DFT results

Task: estimate the DFT-PBEsol result for Cs1 Na2 Nb1 O4 (space group I-42m).
Answer: bulk modulus 40 GPa

Q: What does DFT-PBEsol give for Bi1 Mg1 Na1 (space group F-43m)?
A: The bulk modulus is 30 GPa.

Task: estimate the DFT-PBEsol result for Cs2 O5 Se2 (space group P1).
Answer: bulk modulus 9 GPa

Q: What does PET-OMat-S (machine-learned potential) give for TlAlPAs (space group Cc)?
A: The bulk modulus is 57 GPa.